Calculations on substitutional H at the Ti site 0.4 Å below the Si/Ti-terminated TiSi(210) surface (axes b < c < a, H sits at the side of the vacancy, whose formation is included) with rev-vdW-DF2 yield a vertical position of H above the clean surface's outermost atoms of 0.48 Å, a H displacement from the ideal lattice site of 2.11 Å, a closest hydrogen–silicon contact distance of 1.59 Å, a closest hydrogen–titanium contact distance of 2.03 Å, a q_Bader(H) of -0.61 e and a largest atomic displacement in the host lattice of 0.23 Å.

Calculations on the saddle-point configuration for an inward H hop at the Si-terminated PtSi(011) surface (axes b < a < c, the most weakly bound atom of an adsorbed layer of 10.1 H atoms/nm² (8 per cell), with the others left on the surface, between its most stable site up to 2.37 Å deep and that 2.37 to 4.73 Å deep) with rev-vdW-DF2 yield a vertical position of H above the clean surface's outermost atoms of -3.65 Å, a closest hydrogen–silicon contact distance of 1.72 Å, a closest hydrogen–platinum contact distance of 1.74 Å, a shortest distance from this hydrogen atom to another hydrogen atom of the layer of 5.23 Å and a q_Bader(H) of -0.29 e.

With rev-vdW-DF2, we obtain for H in place of one Ti atom 1.0 Å below the Si-terminated C49-TiSi2(021) surface (axes a < c < b, H sits at the side of the vacancy, whose formation is included) (remark: the real surface would probably be partly covered by its own adatoms; metastable, as the impurity lies lower away from the site) a vertical position of H above the clean surface's outermost atoms of 0.20 Å, a H displacement from the ideal lattice site of 2.28 Å, a closest hydrogen–silicon contact distance of 1.77 Å, a closest hydrogen–titanium contact distance of 1.95 Å, a q_Bader(H) of -0.44 e and a largest atomic displacement in the host lattice of 0.16 Å.

Calculations on subsurface interstitial H under the Mo(111) surface (the most weakly bound atom of an adsorbed layer of 15.5 H atoms/nm² (8 per cell), with the others left on the surface, most stable site up to 2.15 Å deep) with rev-vdW-DF2 yield a vertical position of H above the clean surface's outermost atoms of -1.72 Å, a closest hydrogen–molybdenum contact distance of 1.89 Å, a shortest distance from this hydrogen atom to another hydrogen atom of the layer of 2.94 Å and a q_Bader(H) of -0.45 e.